With r2SCAN+rVV10//rev-vdW-DF2, we obtain for SiH$_2$I$_2$ adsorbed on Si-terminated CoSi$_2$(111) with 16.1 × 10¹⁴ atoms/cm² of predeposited Si (simulation cell of 1.12 nm² in the surface plane) (remark: the same calculation in rev-vdW-DF2 missed its lab check on clean surfaces) an adsorption energy (negative if bound) of -0.52 eV and a change in adsorption energy from the clean surface (positive if weaker) of 0.01 eV.